Si vacancy with added H near the interface of SiO2 on the polar faces of 4H-SiC, 3.2 Å into the 4H-SiC from interface 1, the Si face, (0001), of 4H-SiC against SiO2 | DFT-r2SCAN (remark: one site in one model; one charge is only metastable; the defect moves or rebonds away from this site; the same calculation in HSE06 missed its lab check) | position of the +2/+1 charge transition level relative to the valence-band maximum of 4H-SiC: -0.31 eV